{"compound": "OH-terminated amorphous HfO2 (6.7 OH nm⁻²)", "system": "reaction Hf(NMe2)4 → HfC8H24N4(H)* (in which the surface's O-H bond parts, with what it took from the surface in brackets; Hf(NMe2)4 = tetrakis(dimethylamido)hafnium) at a full inhibitor layer of 1-octanethiol (bound by OctSH + OH* → C8H17S* + H2O; 4.2 per nm²), less one molecule per cell,, 1.19 nm² cell", "method": "HSE06-D3(BJ)//r2SCAN+rVV10", "remark": "not checked against measurements; one patch of a glass that a learned potential made", "reaction energy with the products still adsorbed, referenced to the separated reactants [eV]": -1.47}
{"compound": "clean Ru(0001) surface", "system": "reaction [C4H7O]* + HfCp2Me2 → Me* + [C4H7O]Hf(C5H5)2Me* (HfCp2Me2 = bis(cyclopentadienyl)dimethylhafnium) at a full inhibitor layer of butanal (bound by butanal → C4H7O* + ½ H2; 3.8 per nm²), 1.57 nm² cell, gas at 10 Pa", "method": "transition-state theory on r2SCAN+rVV10", "remark": "not checked against measurements; with estimated vibrations", "Arrhenius activation energy at 250 °C, relative to the adsorbed state [eV]": 0.63, "log10 of the prefactor of the reaction from the adsorbed state in s⁻¹ at 250 °C": 10.6, "lg(k/s⁻¹) for the reaction starting from the adsorbed state, 250 °C": 4.5, "log10 k_r (reverse reaction, k_r in s⁻¹) at 250 °C": 2.3, "lg(r_f / s⁻¹) per site, reverse reaction excluded, T = 250 °C": -3.3}
{"compound": "α-cristobalite SiO2(101) at a coverage of 4.9 Cl nm⁻²", "system": "reaction MoCl5 → MoCl4(Cl)* + Cl* (in which the surface's Si-Cl bond parts, with what it took from the surface in brackets), 1.63 nm² cell", "method": "HSE06-D3(BJ)//r2SCAN+rVV10 with a ωB97M-V cluster correction", "remark": "r2SCAN+rVV10 missed its lab check on barriers", "TS energy relative to separated reactants [eV]": 0.95}
{"compound": "Cl/Si(100)-(2×1) at one Cl per dimer atom", "system": "reaction Ru(PhEt)(Et-chd) → Ru(PhEt)* + Et-chd (Ru(PhEt)(Et-chd) = (1-ethyl-1,4-cyclohexadiene)(ethylbenzene)ruthenium), 1.18 nm² cell, gas at 10 Pa", "method": "transition-state theory on r2SCAN+rVV10", "remark": "this method missed its lab check on sticking probabilities; a lower path may exist; a spin crossing wasn't calculated; an electron probably moves on adsorption; crowded by its periodic images", "log10 of the net turnover frequency in s⁻¹ at 150 °C, neglecting competing reactions": -15.2, "log10 of the net turnover frequency in s⁻¹ at 250 °C, neglecting competing reactions": -12.3, "log10 of the net turnover frequency in s⁻¹ at 350 °C, neglecting competing reactions": -10.4, "log10 of the net turnover frequency in s⁻¹ at 450 °C, neglecting competing reactions": -8.9}
{"compound": "clean W(110) surface", "system": "tetrakis(dimethylamido)hafnium adsorbed on a full inhibitor layer of pinacolborane (bound by HBpin → BC6H12O2* + ½ H2; 2.7 per nm²), less one molecule per cell,, 1.48 nm² cell, gas at 10 Pa", "method": "transition-state theory on rev-vdW-DF2//r2SCAN+rVV10", "remark": "not checked against measurements; with estimated vibrations", "log10 of the fractional coverage of physisorbed or chemisorbed intact molecules in equilibrium with the gas at 250 °C, not counting reactions": -6.5}
{"compound": "bare C54-phase TiSi2(001)", "system": "reaction Hf(MeCp)2Me(OMe) → Hf(MeCp)2Me* + OMe* (Hf(MeCp)2Me(OMe) = methoxo(methyl)bis(methylcyclopentadienyl)hafnium), 1.57 nm² cell", "method": "rev-vdW-DF2//r2SCAN+rVV10", "remark": "r2SCAN+rVV10 missed its lab check on barriers; a lower, reacted state exists; the saddle may be that of another motion; the slab has a lower form", "activation barrier relative to the adsorbed state [eV]": 0.23}
{"compound": "amorphous WO3 surface bearing 4.1 OH groups per square nanometer, a model of the native oxide on W metal", "system": "reaction Mo(cht)(CO)3 → C10H7MoO3* + H* (by C-H scission; Mo(cht)(CO)3 = tricarbonyl(cycloheptatriene)molybdenum), 1.46 nm² cell, gas at 10 Pa", "method": "transition-state theory on optB88-vdW//r2SCAN+rVV10", "remark": "r2SCAN+rVV10 missed its lab check on sticking probabilities; a higher saddle may lie on the way; an unconfirmed saddle; an upper limit; one patch of a glass that a learned potential made; other bonds change too; the product can fall back, so it assumes a further step that takes 1 s; with estimated vibrations", "log10 of the net turnover frequency in s⁻¹ at 150 °C, neglecting competing reactions": -19.1, "log10 of the net turnover frequency in s⁻¹ at 250 °C, neglecting competing reactions": -18.5, "log10 of the net turnover frequency in s⁻¹ at 350 °C, neglecting competing reactions": -18.0, "log10 of the net turnover frequency in s⁻¹ at 450 °C, neglecting competing reactions": -17.6}
{"compound": "clean Mo(110) surface", "system": "reaction C3H9Si* → CH3* + C2H6Si* at a full inhibitor layer of chlorotrimethylsilane (bound by SiMe3Cl → SiC3H9* + Cl*; 2.0 per nm²), 1.54 nm² cell", "method": "rev-vdW-DF2//r2SCAN+rVV10", "remark": "r2SCAN+rVV10 missed its lab check on layers' densities and losses; the products may lie far above their lowest places", "reaction energy before product desorption [eV]": 0.06}
{"compound": "Ge(100)-(2×1), with one H on each dimer atom", "system": "reaction Ge-H* + Hf(NMe2)4 → Ge-Hf(NMe2)3* + HNMe2 (Hf(NMe2)4 = tetrakis(dimethylamido)hafnium), 1.28 nm² cell, gas at 10 Pa", "method": "transition-state theory on r2SCAN+rVV10", "remark": "this method missed its lab check on sticking probabilities", "Arrhenius activation energy at 250 °C, relative to the adsorbed state [eV]": 0.28, "log10 of the prefactor of the reaction from the adsorbed state in s⁻¹ at 250 °C": 12.6, "lg(k/s⁻¹) for the reaction starting from the adsorbed state, 250 °C": 9.9, "log10 k_r (reverse reaction, k_r in s⁻¹) at 250 °C": 11.0, "log10 of the reactive uptake coefficient at 250 °C": -3.3}
{"compound": "clean Cu(111) surface", "system": "reaction Ru(acac)2(CO)2 → Ru(acac)(CO)2* + acac* (Ru(acac)2(CO)2 = bis(acetylacetonato)dicarbonylruthenium), 1.48 nm² cell", "method": "r2SCAN+rVV10", "Bader charge on the reacting Ru atom in the transition state [e]": 0.88}
{"compound": "amorphous Al2O3 with 7.2 OH per nm²", "system": "reaction O-H* + Si3H8 → O-SiH(SiH3)2* + H2, 1.11 nm² cell", "method": "r2SCAN+rVV10", "remark": "this method missed its lab check on barriers; a higher saddle may lie on the way; an unconfirmed saddle; one patch of a glass that a learned potential made; other bonds change too; the slab has a lower form", "TS energy relative to separated reactants [eV]": 0.34}
{"compound": "wurtzite-type CoO(0001) surface with a bridging OH coverage of 5.7 nm⁻² (model of the native oxide of Co)", "system": "reaction C3H9OSi* + H2O → C3H10OSi + OH* at a full inhibitor layer of (dimethylamino)trimethylsilane (bound by SiMe3(NMe2) + H* → SiC3H9* + C2H7N; 2.8 per nm²), 1.40 nm² cell, gas at 10 Pa", "method": "transition-state theory on rev-vdW-DF2//r2SCAN+rVV10", "remark": "r2SCAN+rVV10 missed its lab check on layers' densities and losses; a higher saddle may lie on the way; includes a rearrangement of the surface; the saddle may be that of another motion; the top comes before the co-reactant splits; this method nearly closes the oxide's gap", "log10 of the net turnover frequency in s⁻¹ at 150 °C, neglecting competing reactions": -4.2, "log10 of the net turnover frequency in s⁻¹ at 250 °C, neglecting competing reactions": -3.4, "log10 of the net turnover frequency in s⁻¹ at 350 °C, neglecting competing reactions": -2.8, "log10 of the net turnover frequency in s⁻¹ at 450 °C, neglecting competing reactions": -2.3}
{"compound": "AlN(0001) with every outermost Al atom capped by NH2 or NH3 in a 3:1 ratio, after MoO2Br2 reacts at N-H* to give N-MoO2Br* and HBr", "system": "reaction MoO2Br* + H2 → MoHO2* + HBr, 1.00 nm² cell, gas at 10 Pa", "method": "transition-state theory on HSE06-D3(BJ)//r2SCAN+rVV10", "remark": "not checked against measurements; the adsorbed by-product has given its proton to another atom; the polar slab has an unscreened field; the precursor's own reaction is doubtful; with estimated vibrations", "E_a,des of the gaseous product at 250 °C (Arrhenius) [eV]": 0.36, "log10 of the first-order rate constant for desorption of the gaseous product in s⁻¹ at 250 °C": 12.2}
{"compound": "clean (100)-oriented TiN surface", "system": "reaction C2H2N3* + H2 → triazole + H* at a full inhibitor layer of 1,2,4-triazole (bound by triazole → C2H2N3* + ½ H2; 5.6 per nm²), 1.78 nm² cell", "method": "r2SCAN+rVV10", "remark": "this method missed its lab check on layers' densities and losses", "reaction energy with the products still adsorbed, referenced to the separated reactants [eV]": 0.70, "energy of the separated products relative to the separated reactants [eV]": 2.00, "energy cost of desorbing the volatile by-product [eV]": 1.30}
{"compound": "amorphous Si3N4 with 4.3 NH2 and 4.3 NH per nm², carrying the product of N-H* + Ru(acac)2(CO)2 → N-Ru(acac)(CO)2* + Hacac", "system": "reaction Ru(acac)(CO)2* + H2 → RuH(CO)2* + Hacac, 2.33 nm² cell, gas at 10 Pa", "method": "transition-state theory on rev-vdW-DF2//r2SCAN+rVV10", "remark": "not checked against measurements; its edge-sharing tetrahedra may be unusually reactive; one patch of a glass that a learned potential made; the precursor's own reaction is doubtful; the slab has a lower form", "Arrhenius activation energy at 250 °C, relative to the adsorbed state [eV]": 0.86, "lg(k/s⁻¹) for the reaction starting from the adsorbed state, 250 °C": 4.3, "log10 k_r (reverse reaction, k_r in s⁻¹) at 250 °C": 8.4, "log10 of the reactive uptake coefficient at 250 °C": -9.1}
{"compound": "hydroxylated m-ZrO2(-111) slab carrying 4.5 bridging OH per nm²", "system": "tetrakis(dimethylamido)zirconium adsorbed on a full inhibitor layer of butanethiol (bound by BuSH + OH* → C4H9S* + H2O; 3.0 per nm²), 1.33 nm² cell, gas at 10 Pa", "method": "transition-state theory on rev-vdW-DF2//r2SCAN+rVV10", "remark": "not checked against measurements; with estimated vibrations", "log10 of the fractional coverage of physisorbed or chemisorbed intact molecules in equilibrium with the gas at 250 °C, not counting reactions": -15.9}
{"compound": "bare Pt(111)", "system": "reaction [C4H9O3P]H* + Hf(NMe2)4 → [C4H9O3P]Hf(NMe2)3* + HNMe2 (Hf(NMe2)4 = tetrakis(dimethylamido)hafnium) at a full inhibitor layer of butylphosphonic acid (bound by BuPO3H2 → PC4H10O3* + ½ H2; 4.8 per nm²), 1.67 nm² cell, gas at 10 Pa", "method": "transition-state theory on r2SCAN+rVV10", "remark": "not checked against measurements; a chelated product may be lower; an upper limit; with estimated vibrations", "E_a,des of the gaseous product at 250 °C (Arrhenius) [eV]": 0.71, "log10 of the prefactor of desorption of the gaseous product in s⁻¹ at 250 °C": 17.5, "log10 of the first-order rate constant for desorption of the gaseous product in s⁻¹ at 250 °C": 10.6}
{"compound": "OH-terminated amorphous Ta2O5 (4.7 OH nm⁻²)", "system": "reaction Ru(tmm)(CO)3 → Ru(tmm)(CO)2* + CO (Ru(tmm)(CO)3 = tricarbonyl(trimethylenemethane)ruthenium) at a full inhibitor layer of butylphosphonic acid (bound by BuPO3H2 + OH* → PC4H10O3* + H2O; 4.7 per nm²), 1.27 nm² cell, gas at 10 Pa", "method": "transition-state theory on ωB97M-V//r2SCAN+rVV10", "remark": "not checked against measurements; a structure isn't fully relaxed; from a constrained structure, not a true saddle; one patch of a glass that a learned potential made; other bonds change too; the final products' energy is unknown; the inhibitors move aside, over an unknown barrier; the slab has a lower form; with estimated vibrations", "log10 of the net turnover frequency in s⁻¹ at 150 °C, neglecting competing reactions": -113.4, "log10 of the net turnover frequency in s⁻¹ at 250 °C, neglecting competing reactions": -91.9, "log10 of the net turnover frequency in s⁻¹ at 350 °C, neglecting competing reactions": -77.2}
{"compound": "amorphous RuO2 film on Ru(0001) bearing 3.8 OH/nm² (model of the native oxide on Ru)", "system": "reaction RuCpEt(CO)2 → RuC7H5O2* + C2H5* (RuCpEt(CO)2 = dicarbonyl(cyclopentadienyl)(ethyl)ruthenium), 1.57 nm² cell", "method": "RPBE//r2SCAN+rVV10", "remark": "r2SCAN+rVV10 missed its lab check on barriers; its electronic state is in doubt; one patch of a glass that a learned potential made", "activation barrier relative to the adsorbed state [eV]": 0.99, "TS energy relative to separated reactants [eV]": 1.48}